Calculated properties

1. a-HfO2 with an OH site density of 6.7 sites/nm², reaction O-H* + HfI4 → O-HfI3* + HI at a full inhibitor layer of aniline (bound by aniline + OH* → C6H6N* + H2O; 4.2 per nm²), less one molecule per cell,, 1.19 nm² cell, gas at 10 Pa: transition-state theory on ωB97M-V//r2SCAN+rVV10 (remark: not checked against measurements; one patch of a glass that a learned potential made; with estimated vibrations) log10 of the rate constant of the reaction from the adsorbed state in s⁻¹ (250 °C) 6.7
2. zinc-blende BAs, Zn interstitial (Zn_i), charge +2, no free-carrier scattering, 1e20 defects/cm³: r2SCAN + T-matrix and Boltzmann transport (remark: this method missed its lab check on dopants that give free carriers) reduction of the lattice thermal conductivity at 300 K 91 %, added thermal resistivity at 300 K 6.9 m K/kW